| Crystal | Space group | System | Theory | Remark | Result |
|---|---|---|---|---|---|
| GaN:Mg (P6_3mc, N_Mg = 9.2×10²⁰ cm⁻³, substitutional on 2.08% of the Ga sublattice) | - | periodic array of neutral dopants, at the undoped r2SCAN lattice, no spin-orbit coupling | HSE06 on r2SCAN geometries | not checked against measurements | Fermi level below the valence band edge 0.136 eV; Fermi level below the conduction band edge 3.311 eV |
| an adatom of Ti on free-standing monolayer arsenene (buckled honeycomb) | - | - | rev-vdW-DF2 | depends on the cell's size; not checked against measurements | formation energy when neutral (from hcp Ti) 1.03 eV |
| defect of charge +2 consisting of holes self-trapped as a peroxide in an amorphous oxide of indium, gallium and zinc in the atomic ratio 1:3:6 | - | charge +2, as a peroxide ion, with O bonded to Zn at 1.94 Å, Zn at 1.96 Å, Zn at 2.22 Å, and O bonded to Zn at 1.94 Å, In at 2.43 Å | DFT (r2SCAN) | a learned potential made the glass; the holes would rather be in the valence band | O-O bond length 1.523 Å; highest harmonic wavenumber of the defect's atoms, with the host held 792 cm-1; mean Bader charge of that O -0.70 e |
| Mg-Hf co-doped wurtzite AlN with 8.33% Mg and 8.33% Hf on the cation sites | - | (0001) film at 0% biaxial strain, one quasi-random Al40Mg4Hf4N48 cell, single domain | r2SCAN+rVV10 | not checked against measurements | elastic constant C11 358 GPa; elastic constant C12 142 GPa; elastic constant C13 117 GPa; elastic constant C33 305 GPa; elastic constant C44 110 GPa |
| Cu | Fm$\bar{3}$m | pair of substitutional zirconium (replacing copper) and interstitial hydrogen atoms, 108-site supercell, 3.13 Å apart, sharing 3 host neighbours, H beside 6 Cu | PBEsol on rescaled r2SCAN geometries | not checked against measurements | binding energy (positive if they attract) -0.106 eV |
| reaction Ru(EtCp)* → Ru* + (EtCp)* on Ru(10-15) | - | - | harmonic transition-state theory on RPBE//rev-vdW-DF2 | - | log10 of the forward rate constant in s⁻¹ (200 °C) -0.2; log10 of the forward rate constant in s⁻¹ (300 °C) 2.1; log10 of the forward rate constant in s⁻¹ (400 °C) 3.7; log10 of the backward rate constant in s⁻¹ (300 °C, per site at unit coverages) 4.9 |
| Ir(111) with 3.9×10¹⁴ F/cm² on its terrace | - | etch step *IrF + *F → IrF2(g) (the Ir is an adatom, and takes F from the terrace), 1.02 nm² cell | r2SCAN+rVV10 | a structure isn't fully relaxed | zero-point correction to the activation barrier -0.01 eV |
| Be–P pair (neutral atoms, isolated) | - | lowest electronic state found, the interaction energy over the bare nuclei's repulsion | scalar-relativistic r2SCAN | not checked against measurements | screening function (0.7 Å apart) 0.0574; screening function (0.8 Å apart) 0.0434; screening function (0.9 Å apart) 0.0335; screening function (1 Å apart) 0.0256; screening function (1.1 Å apart) 0.0189; screening function (1.2 Å apart) 0.0131 |
| clean ($\bar{1}$11) facet of m-HfO$_2$ | - | band of the skeletal bend at N bonded to two C and two Hf (mixed with the antisymmetric Hf-N stretch of N bonded to two C and two Hf; skeletal bend at Hf bonded to N and six O; the lower in wavenumber of 2 such; one mode per cell) at the reacting site after the step SiMe3(NMe2) → SiMe3* + NMe2*, 1.3 nm² cell | r2SCAN+rVV10 | the product may have lower forms; less sure, as it couples to atoms that were held | share of the named motion in the band 38 % |
| α-Al$_2$O$_3$ | - | gold replacing aluminum, charge -2, Au relaxed off the site, no free-carrier scattering, 1e20 defects/cm³, averaged over directions | HSE06 (partly with r2SCAN force constants) + T-matrix and Boltzmann transport | the same calculation in r2SCAN missed its lab check on dopants that give free carriers; the defect's scattering is probably a little low | reduction of the lattice thermal conductivity at 300 K 37 %; added thermal resistivity at 300 K 16 m K/kW |
| Ag1 Sb1 Te2 | P4/mmm | r2SCAN structure | HSE06 + Boltzmann transport with a constant mean free path | the same calculation in r2SCAN missed its lab check; without dispersion, so weakly bound layers or chains may lie too far apart; the lattice has imaginary phonons at 295 K in one or more functionals; the mean Hall coefficient's sign depends on the scattering that is assumed; may not be converged | ordinary weak-field Hall coefficient at 295 K (negative if electron-like) (field along a) 1.34 ×10⁻¹⁰ m³/C; ordinary weak-field Hall coefficient at 295 K (negative if electron-like) (field along c) 1.57 ×10⁻¹⁰ m³/C; ordinary weak-field Hall coefficient at 295 K (negative if electron-like) (averaged over directions) 1.42 ×10⁻¹⁰ m³/C |
| ordered Hf$_{0.5}$Zr$_{0.5}$O$_2$ | Pc | complex of the hydrogen interstitial and a vacancy on the zirconium sublattice, polar orthorhombic phase, Hf and Zr in alternate (001) planes, charge -1, atom: O with 1 H at 0.98 Å and 2 Hf at 2.09 to 2.15 Å, 1.0 Å from the defect | r2SCAN ΔSCF | such values missed their lab check | core-level O 1s binding-energy shift (relative to the same site in the perfect crystal) 1.35 eV; core-level O 1s binding-energy shift (relative to the mean over O's sites in the perfect crystal) 1.13 eV; initial-state part of the O 1s shift (relative to the same site in the perfect crystal) 0.58 eV; final-state (screening) part of the O 1s shift (relative to the same site in the perfect crystal) 0.77 eV |
| Ga replacing In, plus added H, near the interface of an amorphous HfO$_2$ layer on amorphous In$_2$O$_3$ | - | 3.1 Å into the amorphous In2O3 from interface 1 | hybrid DFT (HSE06) | one site in one model | net spin moment (charge state +2) 1 μB; largest Hirshfeld spin of one atom, on O (charge state +2) 0.70 μB |
| Ga1 In1 O4 Zn1 | P2/m | iron replacing gallium, with its cations ordered, net spin 4 μB at charge +1 and 5 μB at charge 0 | HISS | such values missed their lab check | emission width at 0 K (electron capture at charge +1) 0.65 eV |
| a free-standing (100) film of 6 cation layers cut from β (C2/m) Ga2O3 | - | indexed on a 12.2 × 3.0 × 5.8 Å cell, 2×1 cell, with 1 × (O replaced by 2 Cl) on each face per 35 Å² cell | one-shot HSE06 on r2SCAN+rVV10 orbitals and geometries | not checked against measurements; the k-mesh can miss a band edge | ionisation energy (mean of both faces) 9.09 eV; electron affinity (mean of both faces) 5.76 eV; calculated band gap (counting any surface states) 3.33 eV |
| wz-AlN with a cation-site Lu concentration of 8.33% | - | (0001) film at +3% biaxial strain, one quasi-random Al44Lu4N48 cell, single domain | r2SCAN+rVV10 | this method missed its lab check | piezoelectric constant d33,f of a clamped film (along its normal) 9.40 pm/V |